{"formula": "unterminated 4H-SiC(11-20) surface", "case": "surface C atom (bonded to 3 Si, and to C of the adsorbate; 0.1 Å above the adsorbate-free surface's top heavy atom) beside intact adsorbed acetylacetone (enol), coverage 0.93 per nm²", "xc": "r²SCAN on r²SCAN+rVV10 geometries", "remark": "at best metastable, as a reacted form is lower", "Bader charge on C in the ground state [e]": -2.06, "Bader charge on C in the core-hole state, including the charge of the hole [e]": -1.99}
{"formula": "aminated (001)-oriented monoclinic HfO2 with surface densities of 3.8 nm⁻² for bridging NH2 and 3.8 nm⁻² for bridging OH", "case": "C atom (in CHO2; bonded to H and 2 O) of reacted HCOOH (split into CHO2 (on Hf) and H (on N)), coverage 0.95 per nm²", "xc": "r²SCAN on r²SCAN+rVV10 geometries", "remark": "the surface is metastable, as it has a lower form; other products may be lower; less sure, as electrons probably drifted into a level that the hole pulls down", "Bader charge on C in the core-hole state, including the charge of the hole [e]": 0.51, "change in adsorbate Bader electron population from the ground state to the core-hole state (overestimates electron transfer)": 0.37}
{"formula": "Ru(0001)-p(2×2)-O (θ = 1/4, hcp sites)", "case": "C atom (bonded to 2 H, N and C; C-N 1.46 Å, C-C 1.53 Å; one of 5 alike) of intact adsorbed Hf(NEt2)4, coverage 0.57 per nm²", "xc": "r²SCAN on r²SCAN+rVV10 geometries", "remark": "a charge-transfer final state, so the main line may lie higher", "Bader charge on C in the core-hole state, including the charge of the hole [e]": -0.71, "change in adsorbate Bader electron population from the ground state to the core-hole state (overestimates electron transfer)": 0.55}
{"formula": "pristine wurtzite ZnO(10-10)", "case": "C atom (bonded to 2 H, O and C) of intact adsorbed EtOH, coverage 0.75 per nm²", "xc": "r²SCAN on r²SCAN+rVV10 geometries", "Bader charge on C in the ground state [e]": 0.51, "Bader charge on C in the core-hole state, including the charge of the hole [e]": -0.58, "change in adsorbate Bader electron population from the ground state to the core-hole state (overestimates electron transfer)": 0.16}
{"formula": "hydroxylated anatase TiO2(001), with 4.7 terminal OH per nm²", "case": "C atom (in C9H24N3Ti; bonded to 3 H and N; one of 3 alike) of the adsorbed product of the step O-H* + Ti(NEtMe)4 → O-Ti(NEtMe)3* + HNEtMe, coverage 0.78 per nm²", "xc": "r²SCAN on r²SCAN+rVV10 geometries", "remark": "the real surface's full reconstruction is left out; the product may have lower forms", "Bader charge on C in the ground state [e]": 0.33, "Bader charge on C in the core-hole state, including the charge of the hole [e]": -0.74, "change in adsorbate Bader electron population from the ground state to the core-hole state (overestimates electron transfer)": 0.09, "range of initial-state C 1s core-level shifts among like atoms (max − min) [eV]": 0.07}
{"formula": "α-cristobalite SiO2(101) surface with 4.9 single silanol groups per nm²", "case": "C atom (in a molecule with no bond to the surface; bonded to 3 H and N; one of 4 alike) of intact adsorbed Mo(NtBu)2(NMe2)2, coverage 0.61 per nm²", "xc": "r²SCAN on r²SCAN+rVV10 geometries", "Bader charge on C in the ground state [e]": 0.38, "Bader charge on C in the core-hole state, including the charge of the hole [e]": -0.77, "change in adsorbate Bader electron population from the ground state to the core-hole state (overestimates electron transfer)": 0.04, "range of initial-state C 1s core-level shifts among like atoms (max − min) [eV]": 0.35}
{"formula": "bare (0001)-oriented β-Si3N4 surface", "case": "C atom (in C2H5Ga; bonded to 2 H, C and Ga) of reacted GaEt3 (split into C2H5Ga (on N) and 2 × C2H5 (on Si)), coverage 0.67 per nm²", "xc": "r²SCAN on r²SCAN+rVV10 geometries", "remark": "the surface is metastable, as it has a lower form; other products may be lower", "Bader charge on C in the ground state [e]": -0.25, "Bader charge on C in the core-hole state, including the charge of the hole [e]": -1.15, "change in adsorbate Bader electron population from the ground state to the core-hole state (overestimates electron transfer)": 0.29}
{"formula": "W(110) (clean surface)", "case": "C atom (bonded to H, 2 C and Ru, and to W of the surface) of intact adsorbed (benzene)(1,3-cyclohexadiene)ruthenium, coverage 0.88 per nm²", "xc": "r²SCAN on r²SCAN+rVV10 geometries", "remark": "partly dissociated, with a bond stretched by over 18%", "Bader charge on C in the ground state [e]": -0.32, "Bader charge on C in the core-hole state, including the charge of the hole [e]": -1.18, "change in adsorbate Bader electron population from the ground state to the core-hole state (overestimates electron transfer)": 0.89}
{"formula": "bare GaN(10-10)", "case": "C atom (in C8H13Pt; bonded to 3 H and Pt; one of 2 alike) of reacted Pt(MeCp)Me3 (split into C8H13Pt (on Ga and N) and CH3 (on Ga)), coverage 1.01 per nm²", "xc": "r²SCAN on r²SCAN+rVV10 geometries", "remark": "other products may be lower", "Bader charge on C in the ground state [e]": -0.14, "Bader charge on C in the core-hole state, including the charge of the hole [e]": -1.06, "change in adsorbate Bader electron population from the ground state to the core-hole state (overestimates electron transfer)": 0.32, "range of initial-state C 1s core-level shifts among like atoms (max − min) [eV]": 0.13}
{"formula": "Si(100)-(2×1), with one OH and one H on each dimer, and every OH on the same side of the row", "case": "C atom (in a molecule with no bond to the surface; bonded to 2 H, C and S) of intact adsorbed HexSH, coverage 0.85 per nm²", "xc": "r²SCAN on r²SCAN+rVV10 geometries", "remark": "the surface is metastable, as it has a lower form", "Bader charge on C in the ground state [e]": -0.07, "Bader charge on C in the core-hole state, including the charge of the hole [e]": -1.05, "change in adsorbate Bader electron population from the ground state to the core-hole state (overestimates electron transfer)": 0.08}
{"formula": "hydroxylated (0001) surface of α-Al2O3 with a bridging OH density of 15.3 nm⁻²", "case": "C atom (bonded to 3 H and C; one of 6 alike) of intact adsorbed Al(OiPr)3, coverage 0.73 per nm²", "xc": "r²SCAN on r²SCAN+rVV10 geometries", "Bader charge on C in the ground state [e]": 0.00, "Bader charge on C in the core-hole state, including the charge of the hole [e]": -1.10, "change in adsorbate Bader electron population from the ground state to the core-hole state (overestimates electron transfer)": 0.06, "range of initial-state C 1s core-level shifts among like atoms (max − min) [eV]": 0.15}
{"formula": "O(2×1)/Mo(110) with threefold-hollow adsorption at θ_O = 0.5", "case": "C atom (in CH3; bonded to 3 H, and to 2 Mo of the surface) of reacted Hf(MeCp)2Me(OMe) (split into C13H17HfO (on Mo and O) and CH3 (on Mo)), coverage 0.55 per nm²", "xc": "r²SCAN on r²SCAN+rVV10 geometries", "remark": "other products may be lower", "Bader charge on C in the ground state [e]": -0.43, "Bader charge on C in the core-hole state, including the charge of the hole [e]": -1.25, "change in adsorbate Bader electron population from the ground state to the core-hole state (overestimates electron transfer)": 0.58}
{"formula": "Ge(100)-(2×1), with one OH and one H on each dimer, and every OH on the same side of the row", "case": "C atom (in C2H6Al; bonded to 3 H and Al; one of 2 alike) of the adsorbed product of the step O-H* + AlMe3 → O-AlMe2* + CH4, coverage 0.78 per nm²", "xc": "r²SCAN on r²SCAN+rVV10 geometries", "remark": "the product may have lower forms", "Bader charge on C in the ground state [e]": -0.61, "Bader charge on C in the core-hole state, including the charge of the hole [e]": -1.31, "change in adsorbate Bader electron population from the ground state to the core-hole state (overestimates electron transfer)": 0.10}
{"formula": "Cu(111) (clean surface)", "case": "C atom (bonded to 3 H and N; one of 8 alike) of intact adsorbed Sn(NMe2)4, coverage 0.67 per nm²", "xc": "r²SCAN on r²SCAN+rVV10 geometries", "remark": "partly dissociated, with a bond stretched by over 18%; at best metastable, as a reacted form is lower; a charge-transfer final state, so the main line may lie higher", "Bader charge on C in the core-hole state, including the charge of the hole [e]": -0.76, "change in adsorbate Bader electron population from the ground state to the core-hole state (overestimates electron transfer)": 0.61}
{"formula": "hydroxyl-covered monoclinic ZrO2(-111) with a bridging OH density of 4.5 × 10¹⁴ cm⁻²", "case": "C atom (bonded to 2 O, and to O and Zr of the surface) of intact adsorbed CO2, coverage 0.75 per nm²", "xc": "r²SCAN on r²SCAN+rVV10 geometries", "remark": "a bond of the surface opens; less sure, as electrons probably drifted into a level that the hole pulls down", "Bader charge on C in the core-hole state, including the charge of the hole [e]": 0.93, "change in adsorbate Bader electron population from the ground state to the core-hole state (overestimates electron transfer)": 0.84}
{"formula": "IrO2", "sg": "P42/mnm", "case": "interstitial C, most stable site, C takes a site of O and pushes that atom out, C next to 1 O, host O displaced off the lattice sites", "xc": "DFT-r2SCAN", "C Bader charge [e]": 0.54, "V_Bader(C) [Å³]": 6.9}